First-principles data

r2SCAN molecular dynamics predicts that the recoil ejection of O from the surface of unterminated wurtzite-phase ZnO(10$\bar{1}$0) (8.016 eV primary knock-on atom O, 0.99 Å deeper than the outermost atom, 4 O–Zn bonds to the slab, directed along the normal toward vacuum, 1.34 nm² cell, 0 K, one simulation) has a magnetization integrated over the atomic spheres of the O at 5.56 fs of 0.00 μ_B, a magnetization integrated over the atomic spheres of the O at 11.4 fs of 0.00 μ_B, a magnetization integrated over the atomic spheres of the O at 16.59 fs of 0.00 μ_B, a magnetization integrated over the atomic spheres of the O at 23.8 fs of 0.36 μ_B, a magnetization integrated over the atomic spheres of the O at 33.14 fs of 1.09 μ_B and a magnetization integrated over the atomic spheres of the O at 42.72 fs of 1.23 μ_B.